DFT results

Within DFT (PBEsol), L12 AgCu3 (#221) is found to have a power reflection coefficient at 589 nm of 65.67 %, an optical constant n at 589 nm of 1.181, a k at 589 nm of 3.000 and a k at 193 nm of 1.394. the Ti-Co-Al compound TiCoAl5 (#123) was studied in DFT (r2SCAN), where its power reflection coefficient at 589 nm equals 47.80 %, its optical constant n at 589 nm equals 3.358, its k at 589 nm equals 2.596, its optical constant n at 193 nm equals 1.138 and its k at 193 nm equals 2.909. barium strontium tin sulfide (Ba3SrSnS5) (#8) was studied in hybrid DFT (HSE06) (remark: doubtful), where its power reflection coefficient at 589 nm equals 25.25 %, its optical constant n at 589 nm equals 3.019 and its k at 589 nm equals 0.045. zirconium vanadium boride (ZrVB4) (#191) was studied in DFT (PBEsol), where its power reflection coefficient at 589 nm equals 48.11 %, its optical constant n at 589 nm equals 2.644, its optical constant n at 193 nm equals 2.267 and its k at 193 nm equals 1.576. Within DFT (PBEsol), hafnium indium nitride (Hf6In2N) (#164) is found to have a power reflection coefficient at 589 nm of 52.29 %, an optical constant n at 589 nm of 3.084, a k at 589 nm of 3.029, an optical constant n at 193 nm of 1.902 and a k at 193 nm of 1.950. Within DFT (PBEsol), Co3Ni3GeSi5 (#25) is found to have a power reflection coefficient at 589 nm of 48.36 %, an optical constant n at 589 nm of 3.764, a k at 589 nm of 2.542, an optical constant n at 193 nm of 1.913 and a k at 193 nm of 2.800. SnPbSeTe (I-4m2) was studied in optB88-vdW, where its power reflection coefficient at 589 nm equals 68.79 %, its optical constant n at 589 nm equals 4.819, its k at 589 nm equals 5.282, its optical constant n at 193 nm equals 1.366 and its k at 193 nm equals 1.456. Within r2SCAN+rVV10, WReS2Se2 (Cm) is found to have a power reflection coefficient at 589 nm of 32.55 %, an optical constant n at 589 nm of 3.516, a k at 589 nm of 0.678, an optical constant n at 193 nm of 1.989 and a k at 193 nm of 2.321.